At the DFT (PBEsol) level, cubic ThRh₂Pb [Fm3̄m] shows a mass per unit volume of 13.37 g/cm^3 and a DOS(EF) of 0.80 per eV per atom.
At the anisotropic Eliashberg theory in r²SCAN level, tetragonal SrPtAl [P4/nmm] shows an anisotropic Eliashberg Tc (r2SCAN) of 0.3 K.
According to G0W0 with spin-orbit coupling, KGeSiH [P3m1] has a calculated electronic band gap of 1.84 eV.
At the PBEsol, from the optical spectrum level, orthorhombic MgAuAl₂ [Cmcm] (wavelength: 250, thickness: 10) shows an intraband plasma frequency of 6.00 eV.
According to rev-vdW-DF2, rhombohedral ScGeS₃ [R3̄] has a mass per unit volume of 3.27 g/cm^3.
At the r²SCAN+U level, monoclinic SrNiCo₂O₆ [C2/m] shows a calculated electronic band gap of 1.72 eV.
According to r²SCAN, from the optical spectrum, cubic CaGa₃ [Pm3̄m] has an intraband plasma frequency of 7.71 eV.
At the DFT (r2SCAN) level, cubic Zr₂CoCu [Fm3̄m] shows a total solar absorptance of a smooth, flat surface of 45 %, a plasmonic figure of merit −ε′/ε″ at 633 nm of 0.04, a reflectance R at λ = 633 nm of 49 % and a daylight transmission through a film of thickness 10 nm of 34 %.
At the strained cells' stresses (r²SCAN+rVV10) level, Ge2BiP3 [Pnma] (temperature: 300, bands: hse06, carriers: holes, doping: 19) shows a longitudinal elastic constant supplied to AMSET of 61 GPa.
According to HSE06 with spin-orbit coupling, orthorhombic ScO(OH) [Cmc2₁] has a CB-edge spin splitting Δc from HSE06 of 0.000 meV, a bandgap calculated using HSE06 with SOC of 6.34 eV, a VB-edge spin splitting Δv from HSE06 of 0.000 meV, a CBM Rashba splitting coefficient calculated with HSE06 of 0.00 eV Å, a HSE06 valence-band-edge Rashba constant of 0.00 eV Å and a difference between the minimum direct gap and the fundamental gap (HSE06+SOC) of 0.00 eV.
At the r²SCAN+rVV10 level, KSbCl4 [P2/c] shows a calculated electronic band gap of 3.69 eV.
At the DFT (r2SCAN) level, hexagonal YHSe [P6̄m2] shows a volume of 16.7 Å³/atom.
At the DFT (r2SCAN) level, orthorhombic Hg₂GeS₄ [Pmn2₁] shows a mass per unit volume of 5.73 g/cm^3, a ΔE vs. competing phases of 13 meV per atom and a cohesive energy per atom of 2.67 eV atom⁻¹.
At the r²SCAN+rVV10 level, skutterudite Sn₃Ir₂Te₃ shows a static k value of 22.2.
At the hybrid DFT (HSE06) level, hexagonal SrScSiH [P6̄m2] shows a net magnetic moment μ of 0.00 μ_B/atom.
At the DFT (PBEsol) level, orthorhombic CaSn [Cmmm] shows a shear modulus of 26 GPa and a Young modulus of 65 GPa.